First-principles data

Fr₂HgPdCl₆ (No. 139) by r2SCAN+rVV10 shifted to the HSE06 gap => refractive index at 589 nm (across c) 2.17, refractive index at 589 nm (along c) 2.51
Ra₃Fe₂O₈ (No. 166) by r2SCAN+U shifted to the HSE06 gap => refractive index at 589 nm (across c) 2.10, refractive index at 589 nm (along c) 0.99